Formula & Symmetry & Theory & Result \\
\hline
AuZnIn2 & Amm2, #38 & DFT-r2SCAN & occupation n_5p per In atom 2.2; barycentre of the filled part of the In 5p band referenced to the Fermi energy -3.67 eV \\
RhVTe4 & Cm, #8 & r2SCAN+rVV10 & stiffness coefficient c46 -14.1 GPa \\
Dy2Te4O11 & C2/c & DFT-r2SCAN & G-modulus 42.5 GPa; modulus of elasticity in tension 104 GPa; ν 0.23; density ρ 6.82 g/cm3; bulk modulus B 57.1 GPa; universal anisotropy factor AU 1.2 \\
CuInGa & P4/nmm, #129 & DFT-r2SCAN & free-carrier plasma frequency 8.11 eV; vF,rms 12.3 ×10⁵ m/s; resistivity–mean free path product (ρλ) 9.49 ×10⁻¹⁶ Ω m²; plasma frequency along the direction where it is lowest 7.87 eV; ωp,max 8.24 eV; product of bulk resistivity and mean free path (ρ0λ) along the optimal axis 9.25 ×10⁻¹⁶ Ω m² \\
Ag5InGa2 & Immm & DFT-r2SCAN & hyperbolic spectral bandwidth Δ(ħω) 0.00 eV; avg. Im ε_inter for λ from 800 to 2500 nm 56 \\
C12H12AgN3O5 & P-1, #2 & r2SCAN+rVV10 & stiffness coefficient c24 -0.9 GPa; stiffness coefficient c25 -0.2 GPa; stiffness coefficient c26 2.1 GPa; stiffness coefficient c34 4.9 GPa; stiffness coefficient c35 -2.9 GPa; stiffness coefficient c36 -6.3 GPa \\
La2SbN & Pnma, #62 & r2SCAN+rVV10 & principal component of the electric field gradient at the antimony site 8.57 ×10²¹ V/m²; quadrupole asymmetry parameter for antimony 0.31; magnitude of the Sb quadrupole coupling constant 112 MHz; max. NQR freq. (Sb) 33.1 MHz; principal component of the electric field gradient at the nitrogen site -1.87 ×10²¹ V/m²; quadrupole asymmetry parameter for nitrogen 0.83 \\
VWFe & P4/nmm, #129 & DFT-r2SCAN & ε1 at 633 nm 8.4; ε2 at 633 nm 27 \\
Ca4Zn3Al & R-3m, #166 & DFT-r2SCAN & average volume per atom 24.8 Å³ per atom \\
V6InSn & Pm-3 & DFT-r2SCAN & stiffness coefficient c11 223 GPa; stiffness coefficient c12 58.5 GPa; stiffness coefficient c44 53.4 GPa \\
Rb2NaGaBi2 & Ibam, #72 & r2SCAN+rVV10 & magnitude of the Na quadrupole coupling constant 2.00 MHz; max. NQR freq. (Na) 1.01 MHz; principal component of the electric field gradient at the gallium site 0.75 ×10²¹ V/m²; quadrupole asymmetry parameter for gallium 0.42; magnitude of the Ga quadrupole coupling constant 3.11 MHz; max. NQR freq. (Ga) 1.60 MHz \\
HfFeGa5 & P4/mmm, #123 & DFT-r2SCAN & formation energy -0.27 eV atom⁻¹ \\
Cs2KCa2Br7 & I4/mmm, #139 & r2SCAN+rVV10 & basal-plane hole effective mass 3.4 m_0; hole mass parallel to the c-axis 20 m_0 \\
BaLa2ZnS5 & I4/mcm, #140 & r2SCAN shifted to the HSE06 gap & calculated absorption onset relative to the band gap 0.82 eV; direct absorption edge (α = 10 μm⁻¹) 3.58 eV; direct-transition absorption coefficient α(589 nm) 0.00 per μm; ideal PCE at 0.5 μm absorber thickness (direct transitions only) 4.6 % \\
Ti5Ru4Rh & P4/mmm, #123 & DFT-r2SCAN & ρλ along the worst axis 24.6 ×10⁻¹⁶ Ω m² \\
Cu(CO)(HSO4) & P21/c, #14 & r2SCAN+rVV10 & electron density-of-states effective mass 4.1 m_0; conduction band effective density of states Nc at room temperature 2.1e+20 cm^-3; energy distance from the lowest conduction band to the next 0.00 eV; hole effective mass mh* 6.9 m_0; density of states effective mass of holes 9.6 m_0; 300 K effective density of valence-band states NV 7.5e+20 cm^-3 \\